Calculated properties

Calculations on an O atom (of a hydroxyl; neighbours Zn at 1.89 Å (which has 4 O), Zn at 1.93 Å (4 O); H at 0.977 Å; 0.98 Å from the defect) at interstitial H (charge +1; as a hydroxyl; nearest metals Zn at 2.4 Å, Zn at 2.5 Å, Zn at 2.6 Å, In at 2.8 Å and In at 3.6 Å) in amorphous phase of In-Ga-Zn-O with 4:2:3 cation stoichiometry (1 eV broadening, energy scale calibrated to ZnO's measured peak) with r²SCAN with a full core hole (remark: such values missed their lab check; a learned potential made the glass; includes a lasting rearrangement of the glass) yield an O K-edge absorption onset at a cross section of 0.25 Mb of 533.61 eV, an O K-edge XAS centroid (528–548 eV) of 539.50 eV, an oxygen K-edge absorption peak energy (1st of 2 peaks) of 537.9 eV and an O K-edge photoabsorption peak location (no. 2 of 2) of 544.3 eV. Calculations on SiI$_{2}$CH$_{3}$* → CH$_{3}$* + SiI$_{2}$* on Si-terminated tetragonal MoSi$_{2}$(112) with harmonic transition-state theory on r²SCAN+rVV10//rev-vdW-DF2 (remark: the same calculation in rev-vdW-DF2 missed its lab check on barriers; only an estimate, as no saddle converged) yield a base-10 logarithm of the forward reaction rate constant in s⁻¹ at 200 °C of 1.1, a base-10 logarithm of the forward reaction rate constant in s⁻¹ at 300 °C of 3.2 and a base-10 logarithm of the forward reaction rate constant in s⁻¹ at 400 °C of 4.6.